optB88-vdW run on TiBiAlRuO₆ (R3) (remark: doubtful: it includes the strain energy of another functional's geometry) finished: energy of mixing from TiBiRu2O6 and TiBiAl2O6 in the R3 structure = -46.82 meV/atom
PBEsol run on Cd₃SSe₂ (Imm2), (010) facet, 19.1 Å thin film finished: mean distance to the nearest neighbour = 2.552 Å, distance between the film's outermost nuclei = 17.39 Å, shortest distance between two atoms = 2.482 Å
WC run on NiSi (Pmmn), (110) facet, 8.9 Å thin film finished: density of states within about 0.2 eV of the Fermi level = 0.259 states/eV per atom
LDA run on GeSb₂Se₄ (R3m), sheet, 1 ML (remark: doubtful) finished: ionization potential = 5.92 eV